Simulation summary

crystal, case, method, remark, result
"hydroxylated monoclinic HfO2(-111), with 2.3 terminal OH and 2.3 bridging OH per nm²", "band of the antisymmetric Mo-F stretch of F bonded to Mo (one mode per cell) at the reacting site after the step O-H* + MoF6 → O-MoF5* + HF, 1.3 nm² cell", r2SCAN+rVV10, "not checked against measurements; other bonds also changed, which the equation doesn't show; the product may have lower forms", "infrared intensity I⊥ (per cell, field perpendicular to the surface plane) 2.9 km/mol"
"Ga-doped MgZnO2 (Pmc2₁), 6.25% Ga_Mg, 1.3×10²¹ cm⁻³", "chemically ordered alloy, periodic neutral impurities, r2SCAN lattice of the undoped host, spin-orbit coupling neglected", TASK on r2SCAN geometries, not checked against measurements, εF − εc 0.997 eV